DFT (r2SCAN) gives Sc2HfNi4Ge4 (Immm) a germanium 4s occupation number per atom of 1.4, a mean energy of the filled germanium 4s states measured from the Fermi level of -9.41 eV, a germanium 4p occupation number per atom of 3.2 and a mean energy of the filled germanium 4p states measured from the Fermi level of -3.51 eV.

r2SCAN+rVV10 predicts that triclinic C₁₂H₁₄Cu₃N₁₆O₆ (P1̄, No. 2) has a volume magnetization μ0M of 0.066 T.

DFT (r2SCAN) gives tetragonal Zr-Ni-Pt-Zn compound ZrNiPtZn (I4̄m2, No. 119) a zirconium 4d occupation number per atom of 3.3, a mean energy of the filled zirconium 4d states measured from the Fermi level of -3.02 eV, a nickel 3d occupation number per atom of 8.9, a mean energy of the filled nickel 3d states measured from the Fermi level of -2.04 eV, a platinum 5d occupation number per atom of 9.0 and a mean energy of the filled platinum 5d states measured from the Fermi level of -4.14 eV.

r2SCAN+rVV10 predicts that orthorhombic SrCd₂Br₆·8H₂O (P2₁2₁2, No. 18) has an elastic modulus c11 of 46.8 GPa, an elastic modulus c12 of 19.8 GPa, an elastic modulus c13 of 18.7 GPa, an elastic modulus c22 of 40.9 GPa, an elastic modulus c23 of 20.9 GPa and an elastic modulus c33 of 38.6 GPa.

DFT (r2SCAN) gives orthorhombic Sc-Ru-Rh-Ga compound ScRuRhGa (Pmmm, No. 47) a scandium 3d occupation number per atom of 1.8, a mean energy of the filled scandium 3d states measured from the Fermi level of -2.51 eV, a ruthenium 4d occupation number per atom of 7.5, a mean energy of the filled ruthenium 4d states measured from the Fermi level of -1.86 eV, a rhodium 4d occupation number per atom of 8.4 and a mean energy of the filled rhodium 4d states measured from the Fermi level of -2.52 eV.

r2SCAN+rVV10 predicts that monoclinic GeTaF₇ (P2₁, No. 4) has an in-plane effective electron mass m*e,∥ of 10 m0, an electron density-of-states effective mass of 9.1 m0, a Nc at 300 K of 6.9e+20 cm^-3, an E_CB2 − E_CB1 of 0.00 eV, a mh of 5.0 m0 and a hole eff. mass (in-plane) of 6.0 m0.

r2SCAN shifted to the HSE06 gap predicts that monoclinic lanthanum gallium nitride (La₂GaN₃) (C2/c, No. 15) has a refractive index at 589 nm in a direction 7° from the a axis of 2.74, an index of refraction at 589 nm almost perpendicular to the ab-plane of 2.83 and a refractive index along the b axis at 589 nm of 2.92.

DFT (r2SCAN) gives tetragonal strontium silver gallium germanide (SrAg₂GaGe) (I4mm, No. 107) a shear modulus of 29.9 GPa, a Young's modulus of elasticity of 77.9 GPa, a Poisson ratio (ν) of 0.30, a density of 6.86 g cm⁻³, an inverse volume compressibility of 66.0 GPa and a universal anisotropy index A^U of 0.54.